DFT results

Task: estimate the RPBE ΔSCF on r2SCAN+rVV10 geometries result for a surface Pd atom (bonded to 2 H and 9 Pd; 0.1 Å above the adsorbate-free surface's top heavy atom) beside reacted H2 (split into 2 × H (on Pd)) on bare Pd(111) (coverage 0.95 per nm²) (remark: other products may be lower).
Answer: core-level Pd 3d5/2 binding energy (from the Fermi level, calibrated to one measured line) 335.24 eV and core-level Pd 3d5/2 binding-energy shift (relative to the substrate's own line) 0.16 eV